Simulation summary

According to r2SCAN+rVV10, Na2Si2S5 in Cmcm has a G of 6 GPa and a Young's modulus of 17 GPa.

According to r²SCAN, Ra4Ba2Hf5TiO18 in C2/m has a crystal density of 9.15 g/cm^3, a signed distance to the hull of all other phases (positive above) of 11 meV atom⁻¹ and a cohesive energy (E_coh) of 6.80 eV/atom.